Simulation summary

Compound & Case & Method & Result \\
\hline
intermediate in the aqueous oxidation of the Si-H bond of SiH(GeH3)F-H (a cluster model of SiGe) by peracetic acid & 3 further explicit waters, etchant at 1 mol/L, multistep oxidation; at this point: adduct & B3LYP-D4/C-PCM & Si-H distance (bond to the leaving group) 1.488 Å; Si-O distance (new bond) 1.968 Å; angle between the new bond and the bond to the leaving group 79 degrees \\
cassiterite (SnO2) & Vac_Sn–F_O, charge -2, spin 1/2, about C1 symmetry, nucleus: Sn with 6 O at 2.02 to 2.08 Å, 2.07 Å from the atom with the most spin & PBEsol on HSE06 geometries & net spin on the atom (in its Voronoi cell) -0.006 electrons \\